{"compound": "amorphous In-Zn oxide (In:Zn = 1:3)", "system": "In atom (bonded to 5 O at 2.09 to 2.16 Å), defect-free, quenched sample 2", "method": "HSE06 on r²SCAN geometries", "remark": "such values missed their lab check, which had only other elements; a learned potential made the glass", "¹¹⁵In quadrupole coupling C_Q (eQV_zz/h) [MHz]": 146}
{"compound": "low-density amorphous InGaZnO4 (5.24 g/cm³)", "system": "In atom (bonded to 5 O; 3.60 Å from the defect) at an O vacancy (charge 0; the missing O was bonded to 1 In, 1 Ga and 1 Zn; nearest metals Ga at 1.5 Å, Zn at 1.7 Å, In at 2.3 Å, Zn at 3.0 Å and Zn at 3.2 Å)", "method": "HSE06 on r²SCAN geometries", "remark": "such values missed their lab check, which had only other elements; a learned potential made the glass; the structure isn't a minimum in HSE06", "¹¹⁵In quadrupole coupling C_Q (eQV_zz/h) [MHz]": -178}
{"compound": "amorphous In-Ga-Zn oxide (In:Ga:Zn = 3:1:1)", "system": "In atom (bonded to 5 O and 1 H; to 6 O without the defect; 2.03 Å from the defect) at interstitial H (charge -1; as H on metal; nearest metals In at 2.0 Å, In at 2.0 Å, In at 2.8 Å, In at 2.9 Å and In at 3.0 Å)", "method": "r2SCAN meta-GGA", "remark": "such values missed their lab check, which had only other elements; a learned potential made the glass; usually not the lowest form at this charge; includes a lasting rearrangement of the glass", "¹¹⁵In quadrupole coupling C_Q (eQV_zz/h) [MHz]": -167, "quadrupolar asymmetry parameter ηQ": 0.69}
{"compound": "amorphous 1:1:2 indium-gallium-zinc oxide", "system": "In atom (bonded to 6 O; 3.41 Å from the defect) at interstitial H (charge -1; as a hydroxyl; nearest metals Zn at 2.3 Å, In at 2.5 Å, In at 2.8 Å, Zn at 2.8 Å and Ga at 3.1 Å)", "method": "LAK on r²SCAN geometries", "remark": "such values missed their lab check, which had only other elements; a learned potential made the glass; it may ionize in a larger cell; metals trap two of the electrons, and in HSE06 such forms are almost never as stable as charge +1; includes a lasting rearrangement of the glass", "¹¹⁵In quadrupole coupling C_Q (eQV_zz/h) [MHz]": 144}
{"compound": "amorphous 10:1:1 indium-gallium-zinc oxide", "system": "In atom (bonded to 4 O; to 5 O without the defect; 2.54 Å from the defect) at an O vacancy (charge +2; the missing O was bonded to 4 In; nearest metals In at 2.1 Å, In at 2.4 Å, In at 2.6 Å, In at 2.6 Å and Zn at 3.4 Å)", "method": "r2SCAN meta-GGA", "remark": "such values missed their lab check, which had only other elements; a learned potential made the glass", "¹¹⁵In quadrupole coupling C_Q (eQV_zz/h) [MHz]": -279, "quadrupolar asymmetry parameter ηQ": 0.26}
{"compound": "amorphous In-Zn-O with In:Zn = 1:2", "system": "In atom (bonded to 5 O; to 6 O without the defect; 3.17 Å from the defect) at an O vacancy holding one H (charge +1; as H on metal; the missing O was bonded to 3 In and 1 Zn; nearest metals Zn at 2.1 Å, In at 2.1 Å, In at 2.6 Å, In at 3.1 Å and In at 3.2 Å)", "method": "HSE06 on r²SCAN geometries", "remark": "such values missed their lab check, which had only other elements; a learned potential made the glass", "¹¹⁵In quadrupole coupling C_Q (eQV_zz/h) [MHz]": 279}
{"compound": "amorphous In-Ga-O with In:Ga = 1:2", "system": "In atom (with a share of the trapped electrons; neighbours O at 2.13, 2.23, 2.32 and 2.64 Å; nearest metal In at 2.88 Å; 2.04 Å from the defect) at an O vacancy holding one H (charge -1; as H on metal; the missing O was bonded to 4 In; nearest metals In at 2.0 Å, In at 2.1 Å, In at 2.2 Å, In at 2.8 Å and Ga at 3.3 Å)", "method": "r2SCAN meta-GGA", "remark": "such values missed their lab check, which had only other elements; a learned potential made the glass; metals trap two of the electrons, and in HSE06 such forms are almost never as stable as charge +1; the sign means little, as η is near 1", "¹¹⁵In quadrupole coupling C_Q (eQV_zz/h) [MHz]": 269, "quadrupolar asymmetry parameter ηQ": 0.94}
{"compound": "amorphous In-Zn-O with In:Zn = 5:1", "system": "In atom (bonded to 4 O and 1 H; to 5 O without the defect; 1.99 Å from the defect) at an O vacancy holding one H (charge -1; as H on metal; the missing O was bonded to 3 In; nearest metals In at 1.9 Å, In at 2.0 Å, In at 2.4 Å, In at 2.7 Å and Zn at 4.0 Å)", "method": "r2SCAN meta-GGA", "remark": "such values missed their lab check, which had only other elements; a learned potential made the glass; the structure isn't a minimum in HSE06; it may ionize in a larger cell; metals trap two of the electrons, and in HSE06 such forms are almost never as stable as charge +1", "¹¹⁵In quadrupole coupling C_Q (eQV_zz/h) [MHz]": 188, "quadrupolar asymmetry parameter ηQ": 0.89}
{"compound": "amorphous In-Ga-O with In:Ga = 1:1", "system": "In atom (bonded to 5 O; to 6 O without the defect; 2.20 Å from the defect) at an O vacancy (charge +2; the missing O was bonded to 2 In and 1 Ga; nearest metals In at 2.2 Å, In at 2.2 Å, Ga at 2.3 Å, Ga at 3.5 Å and Ga at 3.5 Å)", "method": "HSE06 on r²SCAN geometries", "remark": "such values missed their lab check, which had only other elements; a learned potential made the glass", "¹¹⁵In quadrupole coupling C_Q (eQV_zz/h) [MHz]": 373}
{"compound": "amorphous 5:1:3 indium-gallium-zinc oxide", "system": "In atom (bonded to 5 O; to 6 O without the defect; 2.45 Å from the defect) at an O vacancy (charge 0; the missing O was bonded to 3 In and 1 Zn; nearest metals Zn at 1.6 Å, In at 2.0 Å, In at 2.2 Å, In at 2.4 Å and In at 3.6 Å)", "method": "r2SCAN meta-GGA", "remark": "such values missed their lab check, which had only other elements; a learned potential made the glass; it may ionize in a larger cell", "¹¹⁵In quadrupole coupling C_Q (eQV_zz/h) [MHz]": 171, "quadrupolar asymmetry parameter ηQ": 0.51}
{"compound": "amorphous In-Zn oxide (In:Zn = 1:1)", "system": "In atom (bonded to 6 O; 3.73 Å from the defect) at an O vacancy holding one H (charge +1; as H on metal; the missing O was bonded to 4 In; nearest metals In at 2.1 Å, In at 2.1 Å, In at 2.4 Å, In at 2.5 Å and In at 3.6 Å)", "method": "LAK on r²SCAN geometries", "remark": "such values missed their lab check, which had only other elements; a learned potential made the glass", "¹¹⁵In quadrupole coupling C_Q (eQV_zz/h) [MHz]": 157}
{"compound": "amorphous In2O3", "system": "In atom (bonded to 6 O; 3.90 Å from the defect) at interstitial H (charge -1; as H on metal; nearest metals In at 1.9 Å, In at 1.9 Å, In at 2.6 Å, In at 2.6 Å and In at 3.8 Å)", "method": "HSE06 on r²SCAN geometries", "remark": "such values missed their lab check, which had only other elements; a learned potential made the glass; usually not the lowest form at this charge", "¹¹⁵In quadrupole coupling C_Q (eQV_zz/h) [MHz]": 202}
{"compound": "amorphous In-Ga oxide (In:Ga = 3:1)", "system": "In atom (bonded to 6 O at 2.11 to 2.43 Å), defect-free, quenched sample 3", "method": "LAK on r²SCAN geometries", "remark": "such values missed their lab check, which had only other elements; a learned potential made the glass", "¹¹⁵In quadrupole coupling C_Q (eQV_zz/h) [MHz]": 221}
{"compound": "amorphous 2:3:1 indium-gallium-zinc oxide", "system": "In atom (bonded to 6 O at 2.08 to 2.30 Å), melt-quench model no. 1, without defects", "method": "r2SCAN meta-GGA", "remark": "such values missed their lab check, which had only other elements; a learned potential made the glass", "¹¹⁵In quadrupole coupling C_Q (eQV_zz/h) [MHz]": -273, "quadrupolar asymmetry parameter ηQ": 0.40}
{"compound": "amorphous In-Ga-Zn oxide (In:Ga:Zn = 2:1:1)", "system": "In atom (bonded to 5 O at 2.06 to 2.25 Å), defect-free, quenched sample 2", "method": "LAK on r²SCAN geometries", "remark": "such values missed their lab check, which had only other elements; a learned potential made the glass; the sign means little, as η is near 1", "¹¹⁵In quadrupole coupling C_Q (eQV_zz/h) [MHz]": -286}
{"compound": "amorphous In-Zn-O with In:Zn = 2:1", "system": "In atom (bonded to 4 O; 3.27 Å from the defect) at an O vacancy (charge +2; the missing O was bonded to 3 In; nearest metals In at 2.2 Å, In at 2.4 Å, In at 2.6 Å, In at 3.2 Å and Zn at 3.3 Å)", "method": "HSE06 on r²SCAN geometries", "remark": "such values missed their lab check, which had only other elements; a learned potential made the glass", "¹¹⁵In quadrupole coupling C_Q (eQV_zz/h) [MHz]": -250}
{"compound": "amorphous 4:2:3 indium-gallium-zinc oxide", "system": "In atom (bonded to 5 O; 3.75 Å from the defect) at an O vacancy (charge 0; the missing O was bonded to 1 In, 1 Ga and 2 Zn; nearest metals Ga at 1.7 Å, Zn at 1.9 Å, Zn at 2.0 Å, In at 2.9 Å and Ga at 3.2 Å)", "method": "LAK on r²SCAN geometries", "remark": "such values missed their lab check, which had only other elements; a learned potential made the glass", "¹¹⁵In quadrupole coupling C_Q (eQV_zz/h) [MHz]": 205}
{"compound": "amorphous 2:1:2 indium-gallium-zinc oxide", "system": "In atom (bonded to 6 O; 3.37 Å from the defect) at an O vacancy holding one H (charge +1; as H on metal; the missing O was bonded to 1 In and 2 Ga; nearest metals Ga at 2.1 Å, Ga at 2.4 Å, In at 2.7 Å, Zn at 3.2 Å and Zn at 3.2 Å)", "method": "r2SCAN meta-GGA", "remark": "such values missed their lab check, which had only other elements; a learned potential made the glass", "¹¹⁵In quadrupole coupling C_Q (eQV_zz/h) [MHz]": -222, "quadrupolar asymmetry parameter ηQ": 0.86}
{"compound": "amorphous 4:1:1 indium-gallium-zinc oxide", "system": "In atom (bonded to 5 O; 3.08 Å from the defect) at an O vacancy holding two H (charge 0; as two H on metals; the missing O was bonded to 3 In and 1 Ga; nearest metals In at 2.2 Å, In at 2.2 Å, In at 2.2 Å, Ga at 2.3 Å and In at 3.1 Å)", "method": "HSE06 on r²SCAN geometries", "remark": "such values missed their lab check, which had only other elements; a learned potential made the glass", "¹¹⁵In quadrupole coupling C_Q (eQV_zz/h) [MHz]": -122}
{"compound": "amorphous 3:1:2 indium-gallium-zinc oxide", "system": "In atom (bonded to 6 O; 2.62 Å from the defect) at interstitial H (charge +1; as a hydroxyl; nearest metals Zn at 2.3 Å, Zn at 2.5 Å, Zn at 2.5 Å, In at 2.6 Å and In at 2.7 Å)", "method": "r2SCAN meta-GGA", "remark": "such values missed their lab check, which had only other elements; a learned potential made the glass", "¹¹⁵In quadrupole coupling C_Q (eQV_zz/h) [MHz]": -133, "quadrupolar asymmetry parameter ηQ": 0.88}